An antimony-on-silicon substitution (Sb$_\text{Si}$) (site 3 of 3) in ordered Sn$_{0.125}$Si$_{0.375}$Ge$_{0.5}$ (C2, monoclinic) (1 out of 12) was studied in DFT (PBE) (remark: doubtful: it includes the strain energy of another functional's geometry), where its substitutional energy equals 0.8 eV.
Ta substituting for V in Ca3VCAs2 (P-6m2) (1 in 4) was studied in MACE-MPA-0 (machine-learned potential), where its substitutional energy equals -0.7 eV.
Within DFT (r2SCAN), an arsenic-on-oxygen substitution (As$_\text{O}$) in Li$_8$S$_3$O (Pm-3m, cubic) (1 out of 4) (remark: doubtful: it includes the strain energy of another functional's geometry) is found to have a substitutional energy of 4.3 eV.
An aluminum-on-silicon substitution (Al$_\text{Si}$) in WSi$_2$ (Immm, orthorhombic) (1-in-18 doping, with -0.5% equibiaxial strain parallel to (100)) was studied in DFT (PBE) (remark: doubtful: it includes the strain energy of another functional's geometry), where its substitutional energy equals 0.1 eV.
A gallium-on-silicon substitution (Ga$_\text{Si}$) in ordered CoSi$_{0.25}$Ge$_{0.75}$ (R3, rhombohedral) (1 out of 4) was studied in PW91 (remark: doubtful: it includes the strain energy of another functional's geometry), where its substitutional energy equals 0.4 eV.
Substitutional silver (Ag$_\text{In}$) in bcc In (1 out of 32) was studied in MACE-MPA-0 (machine-learned potential), where its substitutional energy equals 0.2 eV.
In substituting for Mo (site 1 of 4) in MoSSe (P3m1) (1 in 12) was studied in PBE+D3(BJ), where its substitutional energy equals 4.4 eV.
Within SevenNet-l3i5 (machine-learned potential), an iron-on-nickel substitution (Fe$_\text{Ni}$) (site 1 of 2) in CoNi$_3$Si$_8$ (Cmmm, orthorhombic) (1 out of 6) is found to have a substitutional energy of -0.7 eV.
A germanium-on-gallium substitution (Ge$_\text{Ga}$) in TlGaTe$_2$ (I4/mcm, tetragonal) (1 out of 8) was studied in DFT (r2SCAN), where its substitutional energy equals 1.3 eV.
Within r²SCAN+SOC, substitutional hafnium (Hf$_\text{Sc}$) in fcc Sc (1 out of 27) is found to have a substitutional energy of 0.1 eV.
A lead-on-strontium substitution (Pb$_\text{Sr}$) in ordered Sr$_{0.5}$Ca$_{0.5}$TiO$_3$ (I-42m, tetragonal) (1 out of 4) was studied in rSCAN (remark: doubtful: it includes the strain energy of another functional's geometry), where its substitutional energy equals 4.7 eV.
Within PBE+D3(BJ), a phosphorus-on-sulfur substitution (P$_\text{S}$) (site 2 of 7) in ordered W$_{0.5}$Mo$_{0.5}$S$_{1.75}$Se$_{0.25}$ (P3m1, trigonal) (1 out of 28) is found to have a substitutional energy of 1.8 eV.
Within PET-OMat-S (machine-learned potential), a bismuth-on-tellurium substitution (Bi$_\text{Te}$) in PbCdTe$_2$ (R-3m, rhombohedral) (1 out of 14) is found to have a substitutional energy of 1.3 eV.
Within DFT (PBEsol), an aluminum-on-germanium substitution (Al$_\text{Ge}$) in Li$_4$GeO$_4$ (Cmcm, orthorhombic) (1 out of 4) is found to have a substitutional energy of -0.3 eV.
A titanium-on-zirconium substitution (Ti$_\text{Zr}$) in ordered Hf$_{0.25}$Zr$_{0.75}$C (Pm-3m, cubic) (1 out of 12) was studied in SevenNet-l3i5 (machine-learned potential), where its substitutional energy equals 0.4 eV.
A carbon-on-nitrogen substitution (C$_\text{N}$) (site 1 of 6) in In$_5$AlN$_6$ (P3m1, trigonal) (1 out of 18) was studied in DFT (r2SCAN), where its substitutional energy equals 3.2 eV.
An antimony-on-tin substitution (Sb$_\text{Sn}$) in ordered Sn$_{0.125}$Ge$_{0.875}$ (Pmm2, orthorhombic) (1 out of 4) was studied in MACE-MPA-0 (machine-learned potential), where its substitutional energy equals 0.2 eV.
A gallium-on-zinc substitution (Ga$_\text{Zn}$) (site 3 of 3) in ordered Mg$_{0.5}$Zn$_{0.5}$O (Amm2, orthorhombic) (1 out of 6) was studied in PET-OMat-S (machine-learned potential), where its substitutional energy equals 1.0 eV.
Within DFT (PBEsol), a potassium-on-barium substitution (K$_\text{Ba}$) in ordered Ba$_{0.5}$Sr$_{0.5}$Si$_2$ (P2/m, monoclinic) (1 out of 4) is found to have a substitutional energy of 1.4 eV.
A selenium-on-phosphorus substitution (Se$_\text{P}$) in GaP (1 out of 16) was studied in WC (remark: doubtful: it includes the strain energy of another functional's geometry), where its substitutional energy equals 0.8 eV.
Within PET-MAD-S 1.6+D3(BJ) (machine-learned potential), As substituting for S (site 4 of 4) in WMo3S8 (Pmm2) (1 in 16) is found to have a substitutional energy of 1.5 eV.
A scandium-on-tantalum substitution (Sc$_\text{Ta}$) (next to 8 Ta) in ordered Ta$_{0.875}$Nb$_{0.125}$ (Im-3m, cubic) (1 out of 28) was studied in PET-OMat-S (machine-learned potential), where its substitutional energy equals 0.9 eV.
Within DFT (r2SCAN), a gallium-on-germanium substitution (Ga$_\text{Ge}$) (next to 6 Co and 3 Ti) in Ti$_3$Co$_3$Ge$_2$Si (P3, trigonal) (1 out of 6) is found to have a substitutional energy of 0.4 eV.
Within DFT (PBEsol), Ni substituting for Si in WGeSi (P4/nmm) (1 in 8) is found to have a substitutional energy of 1.3 eV.